First-principles data

intermetallic Mg₈AuAl₂ (space group Immm), Hᵢ×, 44-atom supercell, elemental reference states | r²SCAN-L (remark: doubtful: it includes the strain energy of another functional's geometry) | formation energy: 0.02 eV